Calculated properties

* Rb6TeSF2 (space group Fm-3m): DFT (r2SCAN) K0 22 GPa
* USb2 (space group P4/nmm), Pb_Sb center (8-fold site), 1 of 16 replaced: MACE-MPA-0 (machine-learned potential) substitution energy 0.79 eV
* Co3Al4 (space group R-3m), (10-11) face, 3.4 Å thick film: r2SCAN+rVV10 surface energy σ 2.28 J/m^2
* PbPdF4 (space group I4/mcm), V_Pd× center, supercell of 24 atoms: r2SCAN+rVV10 computed E_gap (HOMO-LUMO) 0.517 eV
* In5Al2SiSb6 (space group P1), middle pair: DFT (PBEsol) (remark: doubtful: the reference from which the result counts may be unsound) pair interaction energy E_int (negative values indicate attraction) 0.162 eV
* TaW2B4 (space group Immm), V_B× center (9-fold site), supercell of 35 atoms: DFT (r2SCAN) density of states N(E) averaged over approximately EF ± 0.4 eV 0.290 states/eV per atom
* La2PtNi3As4 (space group C222), Ag_Ni center (5-fold site), 1 of 9 replaced: MACE-MPA-0 (machine-learned potential) substitution energy 1.32 eV
* CoNi (space group C2/m), (0 0 1) face, 15.1 Å thick film: mBEEF magnetization M 1.29 μB/atom
* Ti3TaAl8 (space group Amm2), neutral Ti vacancy (site 1 of 3), 36-atom cell, from the pure elements: DFT (r2SCAN) formation enthalpy 2.05 eV
* HfTiMoSi6 (space group P2), Sc substituting for Ti, 1 in 4: r2SCAN+SOC density of states N(E) averaged over approximately EF ± 0.4 eV 0.276 states/eV per atom
* In3GaAsPSb2 (space group Amm2): DFT (r2SCAN) enthalpy of formation -0.25 eV per atom
* ScZr8 (space group P6/mmm), (10-10) face, 7.4 Å thick film: DFT (r2SCAN) surface energy σ 2.01 J/m^2
* FeGa3 (space group P4_2/mnm), Hf_Ga center (2-fold site), 1 of 24 replaced: MS-PBEl cell spin magnetic moment 0.999 Bohr magnetons, largest single-site spin moment (m_max) 0.343 Bohr magnetons
* TiTaNb6 (space group Amm2), Mn_Nb center (site 2 of 4), 1 of 24 replaced: hybrid DFT (HSE06) density of states N(E) averaged over approximately EF ± 0.4 eV 1.018 states/eV per atom
* LaPd2SbP (space group P4/nmm), (100) surface, 8.9 Å film: DFT (PBEsol) density of states N(E) averaged over approximately EF ± 0.2 eV 0.520 states/eV per atom
* Y2PTe (space group R-3m), Y_i× center, supercell of 28 atoms: HSE12s density of states N(E) averaged over approximately EF ± 0.4 eV 0.346 states/eV per atom
* VRuCoPt (space group Pmmm), Vac_Pt× center, vs. pure elements, 32 atoms/cell: hybrid DFT (HSE06) (remark: doubtful: it includes the strain energy of another functional's geometry) formation enthalpy 3.95 eV
* In3Al2Sb5 (space group R3m), (11-20) face, 9.0 Å thick film: optB86b-vdW computed lowest direct band-gap energy E_dir 1.019 eV
* PbGeSi7C (space group Pm): DFT (PBEsol) mixing enthalpy with respect to R3m Ge2Si7C and R3m Pb2Si7C -5.400 meV per atom
* RhCo2NiAl4 (space group R-3m), (10-10) surface, 5.9 Å film: PET-OMat-S (machine-learned potential) surface energy σ 2.15 J/m^2
* Sc4Ni5Zn (space group P4/mmm), (1 1 0) face, 4.4 Å thick film: hybrid DFT (HSE06) electron work function 3.46 eV
* YAlC (space group Cmcm), (1 1 0) face, 13.0 Å thick film: HISS computed E_gap 0.00 eV
* V3W5 (space group Im-3m): DFT (r2SCAN) cell parameter a 6.193 Å
* MgLa2Zn (space group Fm-3m), (1 1 0) face, 10.7 Å thick film: DFT (PBEsol) density of states N(E) averaged over approximately EF ± 0.2 eV 1.014 states/eV per atom
* V4SnC2Se (space group P-6m2), (11-20) face, 7.7 Å thick film: DFT (r2SCAN) density of states N(E) averaged over approximately EF ± 0.2 eV 0.732 states/eV per atom
* Fe5Pt3PdNi (space group P4mm), (1 1 0) face, 5.6 Å thick film: hybrid DFT (HSE06) density of states N(E) averaged over approximately EF ± 0.2 eV 0.350 states/eV per atom, spin polarization around the Fermi energy -30.22 %, largest single-site spin moment (m_max) 3.553 Bohr magnetons
* LaY4Cu5 (space group P4/mmm): DFT (r2SCAN) density of states N(E) averaged over approximately EF ± 0.4 eV 0.692 states/eV per atom
* In7GaAs4Sb4 (space group Pm): DFT-LDA computed E_gap (HOMO-LUMO) 0.000 eV
* Nb5Ir4Rh (space group P4/mmm), (1 0 1) face, 5.6 Å thick film: DFT (PBEsol) density of states N(E) averaged over approximately EF ± 0.2 eV 1.075 states/eV per atom
* Sr3Ti2SnO9 (space group P-3m1), V_O× center (next to 2 Ti), vs. pure elements, 30 atoms/cell: DFT (r2SCAN) formation enthalpy 6.27 eV
* PtSeS (space group P2/m): r2SCAN+D3(BJ) enthalpy of formation -0.47 eV per atom
* Sc3Co2Ga (space group P4/mmm): rev-vdW-DF2 density of states N(E) averaged over approximately EF ± 0.4 eV 0.578 states/eV per atom, spin polarization around the Fermi energy 9.00 %, largest single-site spin moment (m_max) 0.479 Bohr magnetons